a-As₂₆S₇₄; a learned potential; density 2.623 g/cm³; number density 36.568 atoms/nm³; mean coordination 2.258
a-Zr₀.₆₉Mg₀.₃₁O₁.₁₆₇N₀.₃₄₉; r2SCAN+rVV10 (remark: a learned potential made the glass); density 4.954 g/cm³; Young's modulus 140.979 GPa; mean coordination of the cations 5.705; mean bond length 2.117 Å; formation energy -2.985 eV/atom
amorphous Ta66Zn34 oxide; r2SCAN+rVV10 (remark: a learned potential made the glass); density 7.260 g/cm³; Young's modulus 90.416 GPa; mean coordination of the cations 5.300; mean bond length 1.974 Å; formation energy -2.700 eV/atom
a-(Al₂O₃)₀.₂₉₉(ZrO₂)₀.₃₉(SiO₂)₀.₁₉₅(HfO₂)₀.₁₁₇; r2SCAN+rVV10 (remark: a learned potential made the glass); density 4.50 g/cm³
a-Ge₃₆Te₃₉S₂₅; r2SCAN+rVV10 (remark: a learned potential made the glass); density 4.555 g/cm³; Young's modulus 22.856 GPa; mean coordination 2.727; mean bond length 2.496 Å; formation energy -0.071 eV/atom
a-Ge₂₀Si₅₀Se₃₀ (at.%); r2SCAN+rVV10 (remark: a learned potential made the glass); density 3.65 g/cm³
a-(Ta₂O₅)₀.₈₃(Bi₂O₃)₀.₁₇; r2SCAN+rVV10 (remark: a learned potential made the glass); density 7.767 g/cm³; Young's modulus 80.416 GPa; mean coordination of the cations 5.700; mean bond length 2.022 Å; formation energy -2.825 eV/atom
amorphous Al47Si29P15Li9 oxide; r2SCAN+rVV10 (remark: a learned potential made the glass); density 2.60 g/cm³
amorphous As14Ge11Se48Te27; r2SCAN+rVV10 (remark: a learned potential made the glass); density 4.69 g/cm³
a-(ZrO₂)₀.₄₇(Al₂O₃)₀.₂₀₅(TiO₂)₀.₃₂₅; r2SCAN+rVV10 (remark: a learned potential made the glass); density 4.388 g/cm³; Young's modulus 130.526 GPa; mean coordination of the cations 5.613; mean bond length 1.990 Å; formation energy -3.410 eV/atom
amorphous Zr55Hf21Ba17Sc7 oxide; r2SCAN+rVV10 (remark: a learned potential made the glass); density 6.04 g/cm³
amorphous Hf81Ti19 oxide; r2SCAN+rVV10 (remark: a learned potential made the glass); density 8.480 g/cm³; Young's modulus 141.054 GPa; mean coordination of the cations 6.225; mean bond length 2.072 Å; formation energy -3.646 eV/atom
amorphous Fe₇₁Ta₁₂B₁₇ alloy; r2SCAN (remark: a learned potential made the glass); density 9.160 g/cm³; mean coordination 12.14; mean bond length 2.534 Å; formation energy 0.040 eV/atom
a-Ge₉Sb₈Te₇₀.₅Se₁₂.₄; a learned potential; density 5.512 g/cm³; number density 28.582 atoms/nm³; mean coordination 2.573
amorphous Si50B39Ge11 oxide; r2SCAN+rVV10 (remark: a learned potential made the glass); density 2.320 g/cm³; Young's modulus 46.652 GPa; mean coordination of the cations 3.611; mean bond length 1.554 Å; formation energy -2.659 eV/atom
a-(SiO₂)₀.₃₉₂(Al₂O₃)₀.₁₉(GeO₂)₀.₃₀₁(B₂O₃)₀.₁₁₈; r2SCAN+rVV10 (remark: a learned potential made the glass); density 2.749 g/cm³; Young's modulus 67.320 GPa; mean coordination of the cations 3.936; mean bond length 1.664 Å; formation energy -2.616 eV/atom
a-(Ta₂O₅)₀.₄₆(SiO₂)₀.₅₄; r2SCAN+rVV10 (remark: a learned potential made the glass); density 5.734 g/cm³; Young's modulus 80.330 GPa; mean coordination of the cations 4.910; mean bond length 1.843 Å; formation energy -2.998 eV/atom
amorphous Ti₆₁Si₂₇P₁₂ alloy; r2SCAN (remark: a learned potential made the glass); density 4.370 g/cm³; mean coordination 11.607; mean bond length 2.796 Å; formation energy -0.690 eV/atom
a-Ge₃₀Se₃₁S₃₉; r2SCAN+rVV10 (remark: a learned potential made the glass); density 3.270 g/cm³; Young's modulus 13.356 GPa; mean coordination 2.600; mean bond length 2.291 Å; formation energy -0.225 eV/atom
a-(Al₂O₃)₀.₅₆₂(ZrO₂)₀.₃₂₈(SrO)₀.₁₀₉; r2SCAN+rVV10 (remark: a learned potential made the glass); density 3.834 g/cm³; Young's modulus 130.724 GPa; mean coordination of the cations 5.120; mean bond length 1.970 Å; formation energy -3.330 eV/atom
a-Si₁₄Sb₁₅Se₇₁; r2SCAN+rVV10 (remark: a learned potential made the glass); density 4.25 g/cm³
a-(SiO₂)₀.₇₇₃(Al₂O₃)₀.₂₂₇; r2SCAN+rVV10 (remark: a learned potential made the glass); density 2.356 g/cm³; Young's modulus 79.942 GPa; mean coordination of the cations 4.079; mean bond length 1.681 Å; formation energy -3.004 eV/atom
amorphous Sn48In38Ge14 oxide; r2SCAN+rVV10 (remark: a learned potential made the glass); density 6.351 g/cm³; Young's modulus 106.657 GPa; mean coordination of the cations 5.565; mean bond length 2.068 Å; formation energy -1.760 eV/atom
amorphous 80TeO₂-5Li₂O-15Nb₂O₅ (mol%); r2SCAN+rVV10 (remark: a learned potential made the glass); density 5.10 g/cm³